Calculated properties

At the optB88-vdW level, a (010)-oriented surface of In2 Pd1 Pt2 Sn1 Y3 (space group Amm2, No. 38) (film 19.9 angstroms in thickness) (remark: doubtful) shows a DOS within ~0.2 eV of E<sub>F</sub> of 0.559 states/eV per atom. At the r²SCAN+D3(BJ) level, a (010)-oriented surface of Ba2 Ir1 O3 (space group Immm, No. 71) (film 6.0 angstroms in thickness) shows a DOS within ~0.2 eV of E<sub>F</sub> of 0.533 states/eV per atom. At the HSE06 level, a (110)-oriented surface of Heusler YPd<sub>2</sub>Sn (film 4.7 angstroms in thickness) (remark: doubtful) shows a DOS within ~0.2 eV of E<sub>F</sub> of 0.408 states/eV per atom. At the rev-vdW-DF2 level, a (110)-oriented surface of Ag1 Sr2 (space group C2/m, No. 12) (film 12.0 angstroms in thickness) shows a DOS within ~0.2 eV of E<sub>F</sub> of 0.742 states/eV per atom. According to r2SCAN, a (10-10)-oriented surface of Au1 Pd1 Sb2 (space group P-3m1, No. 164) (film 3.7 angstroms in thickness) has a DOS within ~0.2 eV of E<sub>F</sub> of 0.225 states/eV per atom. According to r2SCAN, the (11-20) surface of VWAl (space group P3m1) (6.5 Å film) has a DOS within ~0.2 eV of E<sub>F</sub> of 0.886 states/eV per atom. According to PBEsol, a (110)-oriented surface of Ca1 La1 (space group P4/nmm, No. 129) (film 10.5 angstroms in thickness) (remark: doubtful) has a DOS within ~0.2 eV of E<sub>F</sub> of 1.547 states/eV per atom. At the r2SCAN level, As2 Ba1 Fe1 Mn1 (space group I-4m2, No. 119) (remark: doubtful) shows a DOS within ~0.2 eV of E<sub>F</sub> of 0.573 states/eV per atom and a spin polarisation in the vicinity of the Fermi level of -4.94 %. According to PBEsol, a (110)-oriented surface of Ca2 Pd3 (space group Cmce, No. 64) (film 7.0 angstroms in thickness) has a DOS within ~0.2 eV of E<sub>F</sub> of 0.446 states/eV per atom. At the WC level, a (100)-oriented surface of Cu1 La3 (space group Pnma, No. 62) (film 3.5 angstroms in thickness) shows a DOS within ~0.2 eV of E<sub>F</sub> of 1.985 states/eV per atom. According to vdW-DF3-opt1, Hf6FeNi (space group I4/mmm) has a DOS within ~0.2 eV of E<sub>F</sub> of 1.058 states/eV per atom. According to HSE06, the (111) surface of Ni6BSn2 (space group Fm-3m) (4.3 Å film) (remark: doubtful) has a DOS within ~0.2 eV of E<sub>F</sub> of 0.525 states/eV per atom.